| Compound | Symmetry | Case | Theory | Result |
|---|---|---|---|---|
| CaF2-type platinum dialuminide(110) surface | - | 16.8 Å film | GGA-PBE | mean distance to the nearest neighbour 2.548 Å; distance between the film's outermost nuclei 14.59 Å; shortest distance between two atoms 2.522 Å |
| Ag1 In1 | - | film, in (100) orientation,, about 12 Å thick ({101} on the underlying tetragonal axes), with Sn for the outermost In | GGA-PBE | mean distance to the nearest neighbour 2.936 Å; height between the outermost atoms 9.969 Å; distance from a replaced site to the nearest atom of the rest of the film 3.068 Å |
| metallic silver (Ag) | - | (001) surface plane, 10.3 Å film | GGA-PBEsol | mean distance to the nearest neighbour 2.844 Å; distance between the film's outermost nuclei 8.033 Å; shortest distance between two atoms 2.838 Å |
| Hf2 Se8 Sn1 Zr1 | - | two-dimensional crystal | GGA-PBEsol | mean distance to the nearest neighbour 2.667 Å; height between the outermost atoms 3.177 Å; lattice constant a 7.494 Å; lattice constant b 13.02 Å; mean distance from Zr to its 6 nearest neighbours 2.682 Å; mean distance from Sn to its 6 nearest neighbours 2.720 Å |
| α-quartz germanium(IV) oxide(0001) surface | P3121, #152 | 9.6 Å film | GGA-PBE | mean distance to the nearest neighbour 1.757 Å; distance between the film's outermost nuclei 7.150 Å; shortest distance between two atoms 1.749 Å |
| Al3 Ga2 In1 N6(010) surface | Cm, #8 | 9.6 Å film | GGA-PBEsol | mean distance to the nearest neighbour 1.879 Å; distance between the film's outermost nuclei 8.442 Å; shortest distance between two atoms 1.787 Å |
| Ge1 S1 Se1 | P2/m, #10 | two-dimensional crystal, 4 layers | PBE+D3(BJ) | mean distance to the nearest neighbour 2.472 Å; height between the outermost atoms 20.86 Å; mean spacing of the layers 5.926 Å |
| PtSSe | C2/m | sheet, 1 layer | rev-vdW-DF2 | mean distance to the nearest neighbour 2.436 Å; height between the outermost atoms 2.672 Å; lattice constant a 3.625 Å; lattice constant b 6.283 Å |
| AlB2-type NbB2 | P6/mmm | (11-20) surface, 10.8 Å film | GGA-PBEsol | mean distance to the nearest neighbour 1.980 Å; distance between the film's outermost nuclei 9.275 Å; shortest distance between two atoms 1.733 Å |
| Au1 Co1 Si2(010) surface | Pmc21, #26 | 12.0 Å film | GGA-PBE | mean distance to the nearest neighbour 2.334 Å; distance between the film's outermost nuclei 10.72 Å; shortest distance between two atoms 2.242 Å |
| ordered Hf0.5Zr0.5O2(010) surface | P21/m, #11 | 7.1 Å film | GGA-PBEsol | mean distance to the nearest neighbour 2.006 Å; distance between the film's outermost nuclei 5.660 Å; shortest distance between two atoms 1.986 Å |
| wurtzite MgTe | P63mc | (10-10) surface, 11.9 Å film | r²SCAN | mean distance to the nearest neighbour 2.740 Å; distance between the film's outermost nuclei 9.702 Å; shortest distance between two atoms 2.666 Å |
| magnesium antimonate (MgSb2O6) | P42/mnm, #136 | (100) surface plane, 4.7 Å film | r²SCAN | mean distance to the nearest neighbour 1.930 Å; distance between the film's outermost nuclei 4.466 Å; shortest distance between two atoms 1.866 Å |
| ditantalum carbide (Ta2C) | - | film, in (10-10) orientation,, about 8 Å thick, with Nb for the outermost Ta | GGA-PBE | mean distance to the nearest neighbour 2.152 Å; height between the outermost atoms 6.752 Å; distance from a replaced site to the nearest atom of the rest of the film 2.105 Å |
| wurtzite CdO | P63mc | (10-10) surface, 6.2 Å film | DFT-LDA | mean distance to the nearest neighbour 2.078 Å; distance between the film's outermost nuclei 4.380 Å; shortest distance between two atoms 2.062 Å |
| Cl1 Cu2 N2 Sc1(11-20) surface | P-6m2, #187 | 9.5 Å film | r²SCAN | mean distance to the nearest neighbour 2.029 Å; distance between the film's outermost nuclei 9.330 Å; shortest distance between two atoms 1.908 Å |